{"compound": "ordered Mg1.4Zn1.6InNS3", "space_group": "Pmc21", "method": "r²SCAN", "mass density [g/cm3]": 3.90, "E_hull (compound itself excluded from the hull) [meV/atom]": 48, "atomisation energy per atom [eV/atom]": 3.56}
{"compound": "Ga2Ti2O7", "space_group": "C2/m", "method": "r²SCAN", "mass density [g/cm3]": 4.42, "E_hull (compound itself excluded from the hull) [meV/atom]": 26, "atomisation energy per atom [eV/atom]": 5.91}
{"compound": "DyNiGe2", "space_group": "Immm", "method": "r²SCAN", "mass density [g/cm3]": 8.76, "E_hull (compound itself excluded from the hull) [meV/atom]": 9, "DOS at EF [per eV per atom]": 0.36}
{"compound": "LaRuSiF", "space_group": "P4/nmm", "method": "r²SCAN", "mass density [g/cm3]": 6.68, "E_hull (compound itself excluded from the hull) [meV/atom]": 31, "atomisation energy per atom [eV/atom]": 6.02, "DOS at EF [per eV per atom]": 0.33}
{"compound": "NdMg2Si2", "space_group": "P4/mmm", "method": "r²SCAN", "mass density [g/cm3]": 3.94, "E_hull (compound itself excluded from the hull) [meV/atom]": -4, "DOS at EF [per eV per atom]": 0.29}
{"compound": "Pd7In3", "space_group": "C2/m", "method": "r²SCAN", "mass density [g/cm3]": 11.11, "E_hull (compound itself excluded from the hull) [meV/atom]": 2, "atomisation energy per atom [eV/atom]": 4.13, "DOS at EF [per eV per atom]": 0.28}
{"compound": "V4N", "space_group": "P3121", "method": "r²SCAN", "mass density [g/cm3]": 6.19, "E_hull (compound itself excluded from the hull) [meV/atom]": 111, "atomisation energy per atom [eV/atom]": 5.25, "DOS at EF [per eV per atom]": 0.83}
{"compound": "4H-ZnS", "method": "r²SCAN", "mass density [g/cm3]": 4.13, "E_hull (compound itself excluded from the hull) [meV/atom]": -598, "atomisation energy per atom [eV/atom]": 3.19, "observed": "ZnS (phase not stated): cohesive energy 3.16 eV per atom; ZnS (wurtzite 2H, P63mc): density 4.09 g/cm³ (X-ray density)"}
{"compound": "Ba2BN2F", "space_group": "Pnma", "method": "r²SCAN", "mass density [g/cm3]": 4.71, "E_hull (compound itself excluded from the hull) [meV/atom]": -1, "atomisation energy per atom [eV/atom]": 5.42}
{"compound": "RaLaFe2O5", "space_group": "P4/mmm", "method": "r²SCAN", "mass density [g/cm3]": 7.49, "E_hull (compound itself excluded from the hull) [meV/atom]": 19, "atomisation energy per atom [eV/atom]": 5.70}
{"compound": "Ta2FeCoSb2", "space_group": "P-4m2", "method": "r²SCAN", "mass density [g/cm3]": 11.51, "E_hull (compound itself excluded from the hull) [meV/atom]": 112, "atomisation energy per atom [eV/atom]": 5.20, "DOS at EF [per eV per atom]": 0.61}
{"compound": "Zr6CoGe2", "space_group": "P-62m", "method": "r²SCAN", "mass density [g/cm3]": 7.08, "E_hull (compound itself excluded from the hull) [meV/atom]": 47, "atomisation energy per atom [eV/atom]": 5.74, "DOS at EF [per eV per atom]": 1.13}
{"compound": "Ti2Ta2AlC3", "space_group": "P63/mmc", "method": "r²SCAN", "mass density [g/cm3]": 8.84, "atomisation energy per atom [eV/atom]": 7.29, "DOS at EF [per eV per atom]": 0.274}
{"compound": "Zr3BeB5", "space_group": "P-62m", "method": "r²SCAN", "mass density [g/cm3]": 5.79, "E_hull (compound itself excluded from the hull) [meV/atom]": -10, "atomisation energy per atom [eV/atom]": 6.70, "DOS at EF [per eV per atom]": 0.19}
{"compound": "ZrTa2C2", "space_group": "R-3m", "method": "r²SCAN", "mass density [g/cm3]": 11.73, "E_hull (compound itself excluded from the hull) [meV/atom]": -9, "atomisation energy per atom [eV/atom]": 8.20, "DOS at EF [per eV per atom]": 0.19}
{"compound": "Ta3NiB5", "space_group": "P-62c", "method": "r²SCAN", "mass density [g/cm3]": 12.30, "atomisation energy per atom [eV/atom]": 7.33, "DOS at EF [per eV per atom]": 0.125}
{"compound": "Sr2Cd2SbAsF2", "space_group": "Pmma", "method": "r2SCAN+rVV10", "mass density [g/cm3]": 5.97, "E_hull (compound itself excluded from the hull) [meV/atom]": 26, "atomisation energy per atom [eV/atom]": 3.80}
{"compound": "TiW", "space_group": "Pm-3m", "method": "r²SCAN", "mass density [g/cm3]": 12.14, "E_hull (compound itself excluded from the hull) [meV/atom]": 189, "atomisation energy per atom [eV/atom]": 6.19, "DOS at EF [per eV per atom]": 1.71}
{"compound": "PbHg4Zn4Sn3O16", "space_group": "P2", "method": "r²SCAN", "mass density [g/cm3]": 8.38, "atomisation energy per atom [eV/atom]": 3.56}
{"compound": "Sc3InO", "space_group": "Pm-3m", "method": "r²SCAN", "mass density [g/cm3]": 5.06, "E_hull (compound itself excluded from the hull) [meV/atom]": -25, "atomisation energy per atom [eV/atom]": 5.08, "DOS at EF [per eV per atom]": 0.65}
{"compound": "Ni3Pd", "space_group": "I4/mmm", "method": "r²SCAN", "mass density [g/cm3]": 9.99, "E_hull (compound itself excluded from the hull) [meV/atom]": 48, "atomisation energy per atom [eV/atom]": 4.47, "DOS at EF [per eV per atom]": 1.25}
{"compound": "BeZn2P2", "space_group": "P42/nmc", "method": "r²SCAN", "mass density [g/cm3]": 4.06, "E_hull (compound itself excluded from the hull) [meV/atom]": 31, "atomisation energy per atom [eV/atom]": 2.97}
{"compound": "Mn3Fe3Co2Ni4", "space_group": "P4/mmm", "method": "r²SCAN", "mass density [g/cm3]": 7.93, "E_hull (compound itself excluded from the hull) [meV/atom]": 33, "atomisation energy per atom [eV/atom]": 4.52, "DOS at EF [per eV per atom]": 0.51}
{"compound": "Sc5W2AlB8C2", "space_group": "P-6m2", "method": "r2SCAN+rVV10", "mass density [g/cm3]": 6.19, "E_hull (compound itself excluded from the hull) [meV/atom]": 41, "atomisation energy per atom [eV/atom]": 6.71, "DOS at EF [per eV per atom]": 0.41}